Simulation summary

formula; space group; system; method; remark; result
Sc8C3N; R-3m; -; N12; -; density of states within about 0.4 eV of the Fermi level 0.768 states/eV per atom
ordered Sn0.5Ge2.5C; Cm; P_C defect (next to 4 Ge), 1 in 8; DFT (PBEsol); doubtful: it relaxed to a cell whose proportions differ from the given one's by over 8%; density of states within about 0.4 eV of the Fermi level 0.124 states/eV per atom
Pd4AuSn (100); C2/m; 4.2 Å film; DFT (PBEsol); -; density of states within about 0.2 eV of the Fermi level 0.776 states/eV per atom
Ir2CoZn; I-4m2; -; HSE06 hybrid DFT; -; "density of states within about 0.2 eV of the Fermi level 0.588 states/eV per atom; mean Fermi velocity 4.062 10⁵ m/s"
Ti3B4; C2/m; Cl substituting for B (9-fold site), 1 in 20; r2SCAN meta-GGA; -; "lattice constant a 4.478 Å; lattice constant b 13.80 Å; lattice constant c 3.062 Å; mean distance from the doped site to its 2 nearest neighbours 2.204 Å; change in volume per atom 1.866 %"
FePdNi (100); I4mm; 6.5 Å film; PBEsol+SOC; -; surface energy 2.33 J/m2
ordered Zr0.25Ti0.75V2N; I4mm; -; SG4; -; energy of formation -0.93 eV/atom
SrZn2Al6; P4/mmm; V_Zn[0] defect, 36-atom cell; HSE06 hybrid DFT; -; density of states within about 0.4 eV of the Fermi level 0.356 states/eV per atom
Mg3Sn5O8; Cmm2; two-dimensional crystal, 2 layers; HSE06+D3; doubtful; electron affinity 3.22 eV
Zr3Ir2NiZn2Ga; Cm; Sc_Zr defect (site 1 of 2), 1 in 9; rVV10; -; density of states within about 0.4 eV of the Fermi level 0.654 states/eV per atom
Ta8Pd; I4/mmm; -; HSE03; -; calculated band gap 0.00 eV
Sr2MgS2I2; I4/mmm; -; DFT (PBEsol); -; "mean electronic relative permittivity 4.911; long-wavelength refractive index (mean over directions) 2.216; birefringence (extraordinary less ordinary index) 0.027"